Calculated properties

Ga2PtS6Si (P-1, #2) was studied in HSE06+D3, where its volume equals 20.2 Å³/atom. AsBaNSn2 (C222_1, #20) was studied in r²SCAN, where its density equals 5.43 g/cm³, its energy above competing phases equals 195 meV/atom and its cohesive energy equals 3.61 eV/atom. HgO2Rb2 (I4/mmm, #139) was studied in HSE, where its theoretical least direct gap equals 3.65 eV and its theoretical band gap with spin-orbit coupling equals 3.45 eV. IrMnNiScY (I4/mmm, #139) was studied in r²SCAN, where its largest atomic moment equals 3.52 μB, its magnetisation equals 0.00 T, its size of the spin polarisation at Fermi level equals 0.00 % and its lead of parallel spins over the best other order equals -6 meV per magnetic atom. Within HSE, ordered Rb0.5Li0.5O (C2/m, #12) is found to have a theoretical band gap of 4.46 eV. Cu3Ge10Ni9Si2 (P3, #143) was studied in r2SCAN+rVV10, where its density equals 8.10 g/cm³, its energy above competing phases equals 242 meV/atom, its cohesive energy equals 4.46 eV/atom and its states at Fermi level equals 0.41 per eV per atom. Within r2SCAN+U+rVV10, CoF12LiRh2 (R-3, #148) is found to have a volume of 11.6 Å³/atom. F7GaPd (C222_1, #20) was studied in r2SCAN+rVV10, where its density equals 5.11 g/cm³, its energy above competing phases equals 54 meV/atom and its cohesive energy equals 3.55 eV/atom.